compound	space group	method	remark	result
Li2CaMg2Si2	R-3m	HSE	-	computed least direct gap 1.33 eV; computed band gap with spin-orbit coupling 0.14 eV; computed least direct gap with spin-orbit coupling 1.32 eV
La2Co5AlB2	P4/mbm	r²SCAN	-	volume 13.4 Å³/atom
MgIrAl2	Cmcm	r²SCAN	-	volume 17.0 Å³/atom
Ti2NbFe9	R-3m	r²SCAN	-	nearest neighbours (Fe–Fe) 2.38 Å; nearest neighbours (Ti–Fe) 2.76 Å; nearest neighbours (Nb–Fe) 2.78 Å
AgCu5S4	Pmmn	r²SCAN	-	states at the Fermi level 0.43 per eV per atom
Cu6Au8Ga	R-3	r²SCAN	-	permittivity at 633 nm (ε1) -13; permittivity at 633 nm (ε2) 7.4
Nb4Cr2Si5	Ibam	r²SCAN	-	states at the Fermi level 0.56 per eV per atom
SrPbTeO6	P-31c	r²SCAN	-	electrons per atom (filled shells, Te 5p) 1.2; band centre from the valence band top (filled shells, Te 5p) -4.67 eV; electrons per atom (filled shells, O 2p) 5.0; band centre from the valence band top (filled shells, O 2p) -1.86 eV
SrRhZn	Pnma	r²SCAN	-	resistivity times mean free path along worst axis 28.4 ×10⁻¹⁶ Ω m²
La6CoRuIn2	Fm-3m	r²SCAN	-	field gradient Vzz (In) 0.00 ×10²¹ V/m²
RbSr(CO3)F	P-6m2	r²SCAN	-	field gradient Vzz (Rb) -4.87 ×10²¹ V/m²; field gradient's asymmetry (Rb) 0.00; quadrupole coupling size (Rb) 15.7 MHz; highest NQR line (Rb) 7.85 MHz; field gradient Vzz (Sr) -1.67 ×10²¹ V/m²; field gradient's asymmetry (Sr) 0.00
AgSnTeS4	Imma	r²SCAN	-	volume 24.0 Å³/atom
Cs3NaHg2Cl8	P-3m1	r2SCAN+rVV10	-	electron mass (in the ab plane) 0.55 m_e; electron mass (along c) 0.69 m_e
ReFeP	Pnma	r²SCAN	-	computed band gap 0.00 eV
Ca2ScO3	Immm	r²SCAN	-	permittivity at 633 nm (ε1) -1.3; permittivity at 633 nm (ε2) 1.2
SrTe3O8	C2/c	r²SCAN	-	mean electron mass 0.61 m_e
Zr4CuSnC2	P-6m2	r²SCAN	-	field gradient Vzz (Cu) -2.14 ×10²¹ V/m²; field gradient's asymmetry (Cu) 0.00; quadrupole coupling size (Cu) 11.4 MHz; highest NQR line (Cu) 5.70 MHz; field gradient Vzz (Sn) -31.0 ×10²¹ V/m²; field gradient's asymmetry (Sn) 0.00
CuAu5Zn4	P4/mmm	r²SCAN	-	field gradient Vzz (Cu) 0.70 ×10²¹ V/m²; field gradient's asymmetry (Cu) 0.00; quadrupole coupling size (Cu) 3.75 MHz; highest NQR line (Cu) 1.87 MHz
Li3RhH4	Cmcm	r²SCAN	-	mean electron mass 0.25 m_e
Cu4AgBi	F-43m	r²SCAN	-	electrons per atom (filled shells, Bi 6p) 3.7; band centre from the Fermi level (filled shells, Bi 6p) -3.96 eV
Lu4B3C4	P-1	r²SCAN	-	nearest neighbours (B–C) 1.46 Å; nearest neighbours (Lu–C) 2.20 Å
Au6In2Ga	P-3m1	r²SCAN	-	unscreened plasma energy of free electrons 5.54 eV; least unscreened plasma energy over polarisations 5.01 eV; lowest plasmon 10.41 eV; plasmonic quality −ε1/ε2 at 633 nm 0.86; sunlight absorbed by an opaque piece 33 %; daylight through a 10 nm film 32 %
MnPd6Ag	P4/mmm	r²SCAN	metallic, and in good metals electrons carry most of the heat	bulk over shear modulus 3.25; longitudinal sound speed 4.54 km/s; transverse sound speed 2.12 km/s; mean sound speed 2.39 km/s; Debye temperature 287 K; minimum lattice thermal conductivity 0.80 W/(m K)
Ag7Zn5Sn	Imm2	r²SCAN	-	electrons per atom (filled shells, Ag 4d) 9.9; band centre from the Fermi level (filled shells, Ag 4d) -5.10 eV; electrons per atom (filled shells, Zn 3d) 10; band centre from the Fermi level (filled shells, Zn 3d) -7.83 eV; electrons per atom (filled shells, Sn 5s) 1.9; band centre from the Fermi level (filled shells, Sn 5s) -6.78 eV
MgV2Pt9	P4/mmm	r²SCAN	-	quadrupole coupling size (V) 3.63 MHz; highest NQR line (V) 0.778 MHz
BaSrBi2O6	P21	r²SCAN	-	electron mass (at 18° from the normal to the bc plane) 0.32 m_e; electron mass (along b) 0.47 m_e; electron mass (at 18° from c) 0.48 m_e
Zr6PtSn	Pm-3	r²SCAN	-	electrons per atom (filled shells, Sn 5p) 3.0; band centre from the Fermi level (filled shells, Sn 5p) -2.93 eV
Ag2GaGeSe4	I-4	r2SCAN+rVV10	-	unscreened plasma energy of free electrons 1.84 eV; least unscreened plasma energy over polarisations 1.32 eV; lowest plasmon 0.65 eV; interband onset 1.21 eV; width of clear window above plasmon 0.56 eV; sunlight absorbed by an opaque piece 72 %
Ti6WGa5	C2/m	r²SCAN	-	field gradient Vzz (W) 8.53 ×10²¹ V/m²; field gradient's asymmetry (W) 0.44
KMgGaF6	Imma	r²SCAN	-	computed band gap 6.54 eV
Cu2Au7Ga2	C2/m	r²SCAN	-	states at the Fermi level per eV per atom of its element (Cu 3d) 0.13; states at the Fermi level per eV per atom of its element (Au 5d) 0.10; states at the Fermi level per eV per atom of its element (Ga 4s) 0.13; states at the Fermi level per eV per atom of its element (Ga 4p) 0.44
LaZn2AlGe	P4/nmm	r²SCAN	-	interband ε2 (0.5 eV) 60; interband ε2 (0.75 eV) 30; interband ε2 (1 eV) 38; interband ε2 (1.25 eV) 36; interband ε2 (1.5 eV) 27; interband ε2 (2 eV) 23